Simulation summary

hybrid DFT (HSE06) run on hafnon (hafnium orthosilicate), Sb-for-Hf substitution, charge 0, spin 1/2, about D2d symmetry, nucleus: Hf with 8 O at 2.11 to 2.26 Å, 6.59 Å from the atom with the most spin, mean of 4 alike (remark: this charge is never the stable one; the isotropic part lacks core polarization) finished: isotropic hyperfine coupling constant of ¹⁷⁷Hf = 3.10 MHz, dipolar ¹⁷⁷Hf hyperfine coupling constant T (A∥ = a_iso + 2T) = 0.22 MHz
DD-PBE0 on HSE06 geometries run on hafnium zirconate [Pc], F-for-O substitution paired with a N-for-O substitution, polar orthorhombic phase, Hf and Zr in alternate (001) planes, charge -1, spin 1/2, on the O site with 1 Hf and 2 Zr at a mean 2.11 Å and the O site with 2 Hf and 2 Zr at a mean 2.19 Å, about C1 symmetry, nucleus: Hf with 7 O at 2.05 to 2.26 Å, 3.24 Å from the atom with the most spin (remark: hardly checked against measurements for such a metal; the isotropic part lacks core polarization) finished: isotropic hyperfine coupling constant of ¹⁷⁷Hf = -7.48 MHz, dipolar ¹⁷⁷Hf hyperfine coupling constant T (A∥ = a_iso + 2T) = 2.86 MHz
r²SCAN on HSE06 geometries run on m-hafnium dioxide, Br-for-O substitution, charge 0, spin 1/2, on the O site with 3 Hf at a mean 2.08 Å, about C1 symmetry, nucleus: Hf with 7 O at 2.04 to 2.28 Å, 3.05 Å from the atom with the most spin (remark: hardly checked against measurements for such a metal; the orbital term is left out, and may be large; the isotropic part lacks core polarization) finished: isotropic hyperfine coupling constant of ¹⁷⁷Hf = -27.1 MHz, dipolar ¹⁷⁷Hf hyperfine coupling constant T (A∥ = a_iso + 2T) = 5.62 MHz